Calculated properties

| formula | space group | method | calculated band gap [eV] |
|---|---|---|---|
| cubic La17Al4V9N33 | F-43m, #216 | HSE06 | 0.00 |
| orthorhombic CaMgAu | Pnma, #62 | r2SCAN | 0.00 |
| 6H-Ba3SrTa2O9 | - | HSE06 | 5.72 |
| monoclinic C10H12MnN6O2Se2 | P2_1/c, #14 | HSE06 | 3.33 |
| triclinic C14H12N4O4 | P-1, #2 | HSE06 | 2.48 |
| monoclinic MoOF4 | P2_1/c, #14 | r²SCAN+rVV10 | 4.23 |
| orthorhombic GaO | Immm, #71 | GW (G₀W₀@r²SCAN) | 3.70 |
| tetragonal ZrPd5As | P4/mmm, #123 | r2SCAN | 0.00 |
| orthorhombic KFeO2 | Pbca, #61 | HSE06 | 4.73 |
| monoclinic ordered Bi2Se2.5S0.5 | C2/m, #12 | HSE06 | 0.51 |
| AgRuO4 | I-4 | HSE06 | 0.09 |
| cubic BaAu4Bi | F-43m, #216 | r2SCAN | 0.00 |
| tetragonal Fr4Ca3H10 | I4/mmm, #139 | HSE06 | 3.76 |
| orthorhombic CsAgMnTe2 | Cmme, #67 | HSE06 | 2.59 |
| trigonal Ta2MoSe4S2 | P3m1, #156 | HSE06 | 0.00 |
| clinopyroxene ZnSiO3 | - | GW (G₀W₀@r²SCAN) | 6.63 |
| BaAuSn | P-6m2 | r2SCAN | 0.00 |
| triclinic KAgIBr6 | P1, #1 | HSE06 | 1.03 |
| rhombohedral Rb4IrO6 | R-3c, #167 | r2SCAN | 0.00 |
| orthorhombic Fe3B | Cmcm, #63 | r2SCAN | 0.00 |
| LaCu2InO4 | P-3m1 | HSE06 | 1.60 |
| monoclinic BaPt(AsO4)2 | C2/m, #12 | r2SCAN | 1.96 |
| Rb3Mg2NpS6 | C2/m | r²SCAN+rVV10 | 0.89 |
| tetragonal Ga2PoS4 | I4/m, #87 | HSE06 | 2.53 |
| triclinic Na6PdF12 | P-1, #2 | HSE06 | 2.16 |
| orthorhombic SrAuSn4 | Cmcm, #63 | r2SCAN | 0.00 |
| orthorhombic Ba2ZnZrTe5 | Cmc2_1, #36 | HSE06 | 0.68 |
| triclinic C13H19NO2 | P-1, #2 | r²SCAN+rVV10 | 3.36 |
| tetragonal LaPdCuAl2 | P4/nmm, #129 | r2SCAN | 0.00 |
| TaTcS4 | Pm | HSE06 | 0.96 |
| monoclinic NiIr2F8 | C2/m, #12 | HSE06 | 1.59 |
| orthorhombic La2SnO2S3 | Pnma, #62 | HSE06 | 2.84 |